First-principles data

When Mo4Sb (No. 129) is calculated with r2SCAN, the magnetic moment per atom is 0.00 Bohr magnetons per atom.

When NiIn2 (No. 63) is calculated with r2SCAN, the magnetic moment per atom is 0.00 Bohr magnetons per atom.

When Sr2HfSiO6 (No. 225) is calculated with r2SCAN+rVV10, the magnetic moment per atom is 0.00 Bohr magnetons per atom.

We ran r2SCAN+rVV10 on Cs3MgICl4 (No. 140) and found that its magnetic moment per atom is 0.00 Bohr magnetons per atom.

We ran PBEsol on Li2RuGe (F-43m) and found that its magnetic moment per atom is 0.00 Bohr magnetons per atom.

When Y10Mg11Ga12O44 (P-1) is calculated with r2SCAN, the magnetic moment per atom is 0.00 Bohr magnetons per atom.

When K5LiSc6Cl12F12 (No. 4) is calculated with r2SCAN, the magnetic moment per atom is 0.00 Bohr magnetons per atom.

When half-Heusler YNiSb is calculated with r2SCAN+rVV10, the magnetic moment per atom is 0.00 Bohr magnetons per atom.

When PdZnP (No. 62) is calculated with r2SCAN, the magnetic moment per atom is 0.00 Bohr magnetons per atom.

We ran PBE on AcPt2Pb2 (No. 139) and found that its magnetic moment per atom is 0.00 Bohr magnetons per atom.

When AgTaTe3 (Cmcm) is calculated with r2SCAN+rVV10, the magnetic moment per atom is 0.00 Bohr magnetons per atom.

When BiI3 (No. 162) is calculated with HSE06+D3, the magnetic moment per atom is 0.00 Bohr magnetons per atom.

We ran r2SCAN+rVV10 on Zr6CI12 (No. 148) and found that its magnetic moment per atom is 0.00 Bohr magnetons per atom.

We ran r2SCAN+rVV10 on PbZn2SnO6 (No. 148) and found that its magnetic moment per atom is 0.00 Bohr magnetons per atom.

When Be3As2O6 (No. 217) is calculated with r2SCAN, the magnetic moment per atom is 0.00 Bohr magnetons per atom.

We ran r2SCAN on Zn2ThGe4O12 (No. 148) and found that its magnetic moment per atom is 0.00 Bohr magnetons per atom.

When LaHoAl4 (No. 191) is calculated with r2SCAN (remark: 4f moments left out), the magnetic moment per atom is 0.00 Bohr magnetons per atom.

When Yb2OsIr (No. 225) is calculated with r2SCAN+rVV10, the magnetic moment per atom is 0.41 Bohr magnetons per atom.

When Th2Rh2In (No. 127) is calculated with PBE, the magnetic moment per atom is 0.00 Bohr magnetons per atom.

When ordered ThNI0.5Br0.5 (No. 99) is calculated with r2SCAN+rVV10, the magnetic moment per atom is 0.00 Bohr magnetons per atom.

We ran r2SCAN on Ca4P6N12Se (I-43m) and found that its magnetic moment per atom is 0.00 Bohr magnetons per atom.

When CdI2 (No. 137) is calculated with r2SCAN+rVV10, the magnetic moment per atom is 0.00 Bohr magnetons per atom.

We ran r2SCAN on Ac2ZnTiO6 (No. 225) and found that its magnetic moment per atom is 0.00 Bohr magnetons per atom.

We ran r2SCAN on Rb10Cd2O7 (No. 2) and found that its magnetic moment per atom is 0.00 Bohr magnetons per atom.